Within r²SCAN, Sc replacing Ga (ScGa) in cubic ordered Ga0.75Al0.25P [P-43m] (an ordered alloy) is found to have a Bader charge of the Sc atom in charge state 0 of 1.73 e. interstitial B at the coincidence interface of Al3Sc(111) with N-terminated WC-type TaN(0001) (one solute atom per 0.87 nm², matched at 1:4 surface cells, rotated by 0°, TaN strained by -1.6% and -1.6%) was studied in RPBE (remark: not checked against measurements; an idealized interface, with no sites tried inside the TaN), where its segregation energy of the most favorable segregation site, with respect to an interstitial site in bulk Al3Sc (negative for binding) equals -0.03 eV. Within HSE06, P on Ge's site next to Sb on Ge's site in diamond-cubic Ge [Fd-3m] (net spin 0 μB at charge +2 and 1 μB at charge +1) (remark: one charge is never the lowest (negative U); the pair isn't bound at some charges; from an extrapolated curve; such barriers missed their lab check, and real ones can be far lower) is found to have a classical electron capture barrier at charge +2 from the configuration coordinate diagram of 0.05 eV, an electron capture barrier from Marcus theory (initial charge state +2) of 0.01 eV and a Marcus hole-capture barrier, q = +1 of 0.09 eV. a two-atom system of uncharged Tc and Re in free space (lowest electronic state found, relative to the separate atoms) was studied in scalar-relativistic LDA (remark: not checked against measurements), where its interatomic potential at 0.35 Å equals 10712.2 eV, its interatomic potential at 0.4 Å equals 7332.3 eV, its interatomic potential at 0.45 Å equals 5104.4 eV, its interatomic potential at 0.5 Å equals 3593.9 eV, its interatomic potential at 0.6 Å equals 1915.1 eV and its interatomic potential at 0.7 Å equals 1091.7 eV. A N–vacancy defect pair (NO–VMg) in periclase (MgO) (charge -1, spin 1, about C2v symmetry, nucleus: O with 5 Mg at 1.99 to 2.06 Å, 3.05 Å from the atom with the most spin, mean of 4 alike) was studied in HSE06, where its atomic p spin population ρp (PAW sphere) equals 0.021 electrons. Within HSE06 on r2SCAN geometries, a Ga atom (bonded to 5 O; 3.65 Å from the defect) at an O vacancy holding two H (charge +2; as one H on metal and a hydroxyl; the missing O was bonded to 1 In, 2 Ga and 1 Zn; nearest metals Ga at 1.8 Å, Ga at 2.3 Å, In at 2.4 Å, Zn at 2.8 Å and Ga at 3.4 Å) in amorphous In-Ga-Zn-O (In:Ga:Zn = 2:3:1) (remark: such values missed their lab check; a learned potential made the glass) is found to have a nuclear quadrupole coupling constant C_Q of ⁷¹Ga of 10.4 MHz. single Pd adatom on a freestanding 1T-ZrSe2 monolayer was studied in dielectric-dependent range-separated hybrid r2SCAN (remark: its spin or shape changed in this method; such values missed their lab check), where its E(0/+2) - E_VBM equals -0.01 eV, its E_CBM - E(0/+2) equals 1.83 eV and its ε(+2/0) − E_vac equals -6.51 eV. the gas-phase reaction WOF4(NCMe) → WOF4 + MeCN (NCMe: acetonitrile) was studied in ωB97M-V//PBE0-D3(BJ) (remark: this method missed its lab check), where its Gibbs free energy of reaction at 298 K and 1 bar equals 33 kJ/mol, its Gibbs free energy of reaction at 500 K and 1 bar equals 3 kJ/mol and its Gibbs free energy of reaction at 700 K and 1 bar equals -27 kJ/mol. interstitial Cl in amorphous In-Ga-Zn-O with an In:Ga:Zn atomic ratio of 2:2:1 (at a site where it rests at charge -1 as a chloride ion, with Cl bonded to In at 2.54 Å, Fermi level at the conduction band minimum, against ½Cl2) was studied in DD-PBE0 (remark: a learned potential made the glass; not checked against measurements; one site in one model; includes a lasting rearrangement of the glass), where its formation energy at charge -1 equals -1.87 eV. Ti on Hf's site next to Zr on Hf's site in HfO2 [Pca21] (charge -2, spin 1, about C1 symmetry, nucleus: Hf with 7 O at 2.06 to 2.28 Å, 3.51 Å from the atom with the most spin) was studied in DD-PBE0 on HSE06 geometries (remark: the electron may be partly the host's own), where its site spin magnetisation (Voronoi-cell integration) equals 0.003 electrons. The recoil ejection of MoO2 from the surface of monolayer of MoS2, then modified (S replaced by O: 2.9 per nm²) (kick along the outward normal to the group MoO2 as a whole with ligands that it shared with its neighbours, which has 4 Mo-S and 4 O-Mo bonds to the surface and whose Mo lies 1.66 Å below the highest atom, 1.40 nm² cell at 0 K, one trajectory after a recoil of 19.18 eV) was studied in r2SCAN molecular dynamics, where its Δz of MoO2 at 122.3 fs equals 3.51 angstrom, its Δz of MoO2 at 154.09 fs equals 4.01 angstrom, its Δz of MoO2 at 190.76 fs equals 4.51 angstrom, its Δz of MoO2 at 241.93 fs equals 5.00 angstrom, its Δz of MoO2 at 298.08 fs equals 5.51 angstrom and its Δz of MoO2 at 354.88 fs equals 6.00 angstrom. Within TASK on r2SCAN geometries, C2/m β-Ga2O3 with 4.17% Se-for-Ga substitution (1.6×10²¹ dopants per cm³) (periodic array of neutral dopants, site beside 4 O, at the undoped r2SCAN lattice, site symmetry m, no spin-orbit coupling) (remark: not checked against measurements; another form is close in energy, and other methods may prefer it) is found to have a calculated mean position of the second-lowest minority-spin-channel impurity band within the gap with respect to the valence-band top of 3.34 eV, a calculated minimum of the second-lowest minority-spin dopant-induced band in the gap relative to the valence band maximum of 3.31 eV, a calculated E_max of the second-lowest minority-spin gap-state band above the VB edge of 3.37 eV, an occupation of the second-lowest minority-spin in-gap impurity band of 0.0 %, a Se share of the second-lowest minority-spin impurity band in the gap of 54 % and a site-projected weight on the neighbors of Se (second in-gap impurity band from the bottom, minority spin) of 34 %. Within r²SCAN, an O atom (neighbours Ga at 1.82 Å (which has 4 O), Ga at 1.88 Å (5 O), In at 2.10 Å (5 O); 3.81 Å from the defect) at an O vacancy holding one H (charge -1; as H on metal; the missing O was bonded to 2 In, 1 Ga and 1 Zn; nearest metals Zn at 1.8 Å, Ga at 2.0 Å, In at 2.2 Å, In at 2.6 Å and In at 3.3 Å) in amorphous In-Ga-Zn-O (In:Ga:Zn = 3:2:1) (remark: such values missed their lab check; a learned potential made the glass; it may ionize in a larger cell; metals trap two of the electrons, and in HSE06 such forms are almost never as stable as charge +1; includes a lasting rearrangement of the glass) is found to have a NQCC C_Q for ¹⁷O of 5.42 MHz and a ηQ of 0.31. Within r2SCAN+rVV10, Ca adatom on free-standing graphene with a F-passivated six-atom pore (one ring missing), one F on each of the 6 rim atoms (at the transition state for passing through) is found to have a distance of the atom from the monolayer mid-plane of 0.94 angstrom, a q_Bader(Ca) of 1.69 e, a d_min(Ca–F) of 2.12 angstrom and a structural deformation energy of the sheet of 1.51 eV. Within HSE06 on r2SCAN geometries, an O atom (bonded to 4 Zn; 3.01 Å from the defect) at interstitial H (charge -1; as a hydroxyl; nearest metals Zn at 2.2 Å, Zn at 2.3 Å, Zn at 2.3 Å, Zn at 2.4 Å and Zn at 2.5 Å) in gallium zinc oxide (amorphous, 1 Ga per 5 Zn) (remark: such values missed their lab check; a learned potential made the glass; it may ionize in a larger cell; metals trap two of the electrons, and in HSE06 such forms are almost never as stable as charge +1) is found to have a NQCC C_Q for ¹⁷O of 1.54 MHz. antipolar orthorhombic (Pbca) HfO2 with Y on 3.12% of the cation sites and V on 3.12% of the cation sites (stress-free, one quasi-random Hf30YVO64 cell) was studied in LDA (remark: not checked against measurements), where its energy above the polar orthorhombic phase (Pca2_1) equals -18.0 meV per formula unit. Within HSE06 on r2SCAN geometries, an O atom (bonded to 3 In and 1 Ga at 2.05 to 2.53 Å) in indium gallium oxide (amorphous, 2 In per 1 Ga) (defect-free, quenched sample 6) (remark: such values missed their lab check; a learned potential made the glass) is found to have a NQCC C_Q for ¹⁷O of 4.28 MHz. An ordered monolayer of the amine C12H27N (R-NH2 → RNH2*, R = dodecyl) on clean Re(0001) (4.36 molecules per nm², 2 per cell) was studied in rev-vdW-DF2 (remark: this kind of calculation missed its lab check; such changes were mostly too negative), where its ΔWF upon coating equals -2.85 eV. Within r2SCAN with HSE06 band edges, Ti on Ga's site in Ga7AlAs8 [F-43m] (an ordered alloy, on the 24g site with 4 As neighbours at a mean 2.46 Å) (remark: spin-orbit coupling matters here, and is left out; less sure for a partly filled d or f shell; this method missed its lab check) is found to have an E(0/+1) - E_VBM of 0.60 eV, an E_CBM - E(0/+1) of 0.89 eV, an E(−1/0) - E_VBM of 1.27 eV and an E_CBM - E(−1/0) of 0.21 eV. Re replacing Zn (ReZn) in zinc-blende ZnSe [F-43m] was studied in DD-RSH-CAM (remark: spin-orbit coupling matters here, and is left out; less sure for a partly filled d or f shell; a charge may not be stable), where its E(+2/+3) - E_VBM equals 0.21 eV and its E_CBM - E(+2/+3) equals 2.87 eV. Within transition-state theory on RPBE with r2SCAN+rVV10's prefactor, an adsorbed Na monomer on Ru(0001) with a complete H adlayer occupying the threefold fcc sites (remark: the same calculation in r2SCAN+rVV10 missed its lab check on barriers; only a scale, as the barrier is under 3 kT) is found to have an adatom hop rate per path along the easy diffusion direction at 250 °C of 4.1e+11 s⁻¹ and an adatom hop rate per path along the easy diffusion direction at 400 °C of 6.7e+11 s⁻¹. Substitutional Si on the B site at the As-core 30° Shockley partial in cubic As1 B1 [F-43m] (Burgers vector 1/6⟨112⟩, line along ⟨110⟩, glide plane (111), core structure: glide set, with its core atoms paired along the line, one defect per 13.5 Å of line) was studied in HSE06 on r2SCAN geometries (remark: the same calculation in r2SCAN missed its lab check in Si; includes the potential of a charged line, which depends on the cell), where its segregation energy from the bulk (charge state +1) to the dislocation core (charge state -1), Fermi level at mid-gap, sign chosen so that positive means attraction equals 0.77 eV and its segregation energy to the dislocation for charge state +1, sign chosen so that positive means attraction equals 0.37 eV. Within ωB97M-V/SMD//B3LYP-D4, aqueous Zr–N bond scission via acid hydrolysis with H3O⁺ in a ZrF3-NHZr(OH)3 cluster representing the oxidized surface of zirconium nitride (3 further explicit waters, etchant at 1 mol/L, hydrolysis) (remark: this method missed its lab check; includes the metal's uptake of water; the metal may hold too few waters; forms with a further bridge, which can be much lower, were left out) is found to have an electronic energy of the transition state relative to the separated reactants (Zr-N breaks and H transfer) of -204.0 kJ/mol. Within r²SCAN, an O atom (bonded to 2 In and 2 Zn; 2.87 Å from the defect) (the lower in coupling of 2 such) at an O vacancy holding one H (charge -1; as H on metal; the missing O was bonded to 2 In and 2 Zn; nearest metals Zn at 1.9 Å, In at 2.1 Å, Zn at 2.4 Å, In at 2.5 Å and Zn at 2.9 Å) in indium zinc oxide (amorphous, 1 In per 2 Zn) (remark: such values missed their lab check; a learned potential made the glass; it may ionize in a larger cell; metals trap two of the electrons, and in HSE06 such forms are almost never as stable as charge +1; includes a lasting rearrangement of the glass) is found to have a NQCC C_Q for ¹⁷O of -2.42 MHz and a ηQ of 0.81. An O atom (bonded to 3 Ga; 2.75 Å from the defect) at an O vacancy holding one H (charge +1; as H on metal; the missing O was bonded to 3 Ga; nearest metals Ga at 1.6 Å, Ga at 1.9 Å, Ga at 3.0 Å, Ga at 3.2 Å and Ga at 3.6 Å) in gallium zinc oxide (amorphous, 5 Ga per 1 Zn) was studied in r²SCAN (remark: such values missed their lab check; a learned potential made the glass; includes a lasting rearrangement of the glass), where its NQCC C_Q for ¹⁷O equals 5.08 MHz and its ηQ equals 0.66. A B–Si defect pair (BSi–SiN) in β-Si3N4 (on the N site with 3 Si neighbours at a mean 1.73 Å, net spin 0 μB at charge 0 and 1 μB at charge -1) was studied in HISS (remark: the same atoms are lower as another defect; one charge is never the lowest (negative U); other motions may carry the capture; such barriers missed their lab check, and real ones can be far lower), where its Marcus hole-capture barrier, q = -1 equals 2.09 eV. An O atom (bonded to 2 Ga at 1.85 to 1.86 Å and 1 Zn at 2.14 Å; 3.2 Å from the defect's centre; 3.5 Å into the amorphous InGaZnO4 from the interface) at an O vacancy with added S (charge 0; 0.7 Å into the amorphous InGaZnO4 from the interface) in a stack of amorphous SiO2 on an amorphous InGaZnO4 substrate was studied in HSE06 ΔSCF (remark: atoms' shifts narrowly missed their lab check; one small model of the interface), where its O 1s binding energy shift relative to the average inside the defect-free amorphous InGaZnO4 equals 0.06 eV. Ca diffusing by the vacancy mechanism in hexagonal C2 Si1 Ti3 [P63/mmc] (on Si's site, paired with a vacancy of Si) was studied in optB86b-vdW on r2SCAN geometries (remark: the same calculation in r2SCAN missed its lab check; diffusion in real samples may be far faster), where its Q with thermal equilibrium vacancies (relative to bulk Si) equals 3.32 eV. A Si–Sr defect pair (SiHf–SrHf) in ordered Hf0.5Zr0.5O2 [Pc] (polar orthorhombic phase, Hf and Zr in alternate (001) planes, charge -2, atom: Sr with 8 O at 2.35 to 3.02 Å, part of the defect) was studied in PBEsol ΔSCF on r2SCAN geometries (remark: such values missed their lab check, which had only other elements), where its ΔEB(Sr 3d) relative to Sr_Hf (q = -2) equals 0.54 eV. a parallel bilayer of CdI2-type PbCl2 sliding from AbC AbC to AbC BcA stacking (sites lettered from the bottom, anions in capitals) was studied in r2SCAN+rVV10 (remark: not checked against measurements), where its interlayer binding energy (in AbC BcA stacking) equals 11.47 meV/Å², its sliding barrier out of AbC BcA stacking equals 43.58 meV per unit cell, its sliding barrier per area (out of AbC BcA stacking) equals 2.719 meV/Å², its sliding activation energy out of AbC AbC stacking equals 15.25 meV per unit cell and its peak interlayer shear stress (out of AbC BcA stacking) equals 518 MPa. gaseous WCl5(NEt2) (name: pentachloro(diethylamido)tungsten) was studied in G0W0@ωB97X-D3(BJ)//ωB97X-D3(BJ) (remark: not checked against measurements), where its ionization energy of occupied level 19, counted from the highest, degenerate levels grouped equals 17.7 eV, its ionization energy of occupied level 20, counted from the highest, degenerate levels grouped equals 19.8 eV, its ionization energy of occupied level 21, counted from the highest, degenerate levels grouped equals 21.8 eV, its ionization energy of occupied level 22, counted from the highest, degenerate levels grouped equals 23.8 eV, its ionization energy of occupied level 23, counted from the highest, degenerate levels grouped equals 24.2 eV and its ionization energy of occupied level 24, counted from the highest, degenerate levels grouped equals 24.7 eV. the surface reaction TaI5* → TaI4* + I* on aluminum-terminated Al3Ta(110) precovered with 5.0 C2H5/nm² (1.4 nm² cell) was studied in r2SCAN+rVV10//rev-vdW-DF2 (remark: the same calculation in rev-vdW-DF2 missed its lab check on clean surfaces' barriers; the layer rearranges into a higher form than its reference, and a lower one may exist), where its intrinsic activation energy of the surface step, from the adsorbed reactant equals 0.28 eV.